{"compound": "InGa2As3", "space_group": "R3, no. 146", "method": "HSE03", "theoretical maximum bandgap in the neighbourhood of the Fermi energy [eV]": 0.596, "theoretical energy gap between occupied and unoccupied states [eV]": 0.596}
{"compound": "Li7TaO6", "space_group": "R3, no. 146", "system": "nickel-for-lithium substitution (Ni_Li) (site 3 of 3), with 7.14% nickel", "method": "GGA-PBEsol", "theoretical energy gap between occupied and unoccupied states [eV]": 0.000}
{"compound": "CdZnTe2", "space_group": "P3m1", "system": "(11-20) surface, 13.3 Å film", "method": "PBE0@PBE", "theoretical band gap Eg [eV]": 2.86}
{"compound": "W3HfS8", "space_group": "P-6m2, no. 187", "system": "scandium-for-tungsten substitution (Sc_W) (site 2 of 2), 1-in-9 replacement", "method": "PBE+D3(BJ)", "DOS near EF (about ±0.4 eV) [states/eV per atom]": 0.219}